DFT results

crystal  symmetry  method  remark  B/G ratio  speed of sound (longitudinal) [km s⁻¹]  sound velocity v_T (shear mode) [km s⁻¹]  average sound velocity [km s⁻¹]  θ_Debye [K]  lower limit of lattice thermal conductivity [W m⁻¹ K⁻¹]
α-Sr3(PO4)2  -  r2SCAN  -  1.95  5.99  3.30  3.68  469  1.3
tetragonal Y2Cu2O2TeS  P4mm  r2SCAN  -  2.39  4.79  2.48  2.78  323  0.83
tetragonal TlSn2Br5  I4/mcm  r2SCAN+rVV10  -  1.70  2.43  1.40  1.55  148  0.30
monoclinic TiNb6Rh2  C2/m  r2SCAN  metallic, and in good metals electrons carry most of the heat  2.82  5.67  2.78  3.12  363  0.95